Calculated properties

compound & theory & Hirshfeld charge of Zr in the first product [e] & r(Si–F) for the bond formed in the second product [Å] & second-product Mayer bond order for the newly created Si–F bond & Hirshfeld atomic charge of Si in the second reaction product [e] \\
\hline
ZrF$_4$ + SiCl$_3$ → ZrF$_3$ + SiCl$_3$F (abstraction, gas phase) & ωB97X-D3(BJ) & 0.85 & 1.58 & 1.18 & 0.42 \\